Calculated properties

formula, symmetry, case, method, theoretical VBM–CBM gap [eV], observed
MgLaCu, P-62m, -, HSE06 hybrid DFT, 0.00, -
monoclinic zirconium molybdate, C2/c, -, HSE06 hybrid DFT, 4.35, -
tetragonal Ca2NSbSr, P4/mmm, -, CAM-B3LYP, 3.45, -
rock-salt KBr, Fm-3m, "(001) surface, 16.4 Å film", SCAN, 5.09, bulk KBr (Fm-3m): band gap 7.4 eV
WPd2Ag, P4/mmm, "(110) surface, 7.9 Å film", MS1, 0.00, -
TaCrAlC, -, "(10-10) film, about 8 Å thick (on the ordered crystal's own axes), with Zr for the outermost Al", HISS, 0.00, -
monoclinic Au4La3Sn2, C2/m, -, DFT (PBEsol), 0.00, -
hexagonal Al3Hf3PdRh2, P-62m, -, HSE06 hybrid DFT, 0.00, -